{"formula": "amorphous multicomponent oxide with In, Ga and Zn cations in a mole ratio of 3:1:1", "case": "nearest metal to an H on metal at interstitial H (charge -1)", "xc": "r2SCAN ΔSCF", "remark": "not checked against measurements; a learned potential made the glass; some sites include a lasting rearrangement of the glass; most sites probably have a lower form", "dispersion (1 s.d.) of zinc 2p core-level shifts among the 11 such sites occupied by zinc [eV]": 0.15}
{"formula": "Ta2C", "sg": "P-3m1", "case": "Pt on C's site, rich limits set by the pure elements or spontaneous vacancies, ignoring other compounds", "xc": "PBEsol on r2SCAN geometries", "remark": "not checked against measurements", "dissolution energy of Pt from bulk Pt (Ta-rich) [eV]": 4.37, "dissolution energy of Pt from bulk Pt (C-rich) [eV]": 6.37}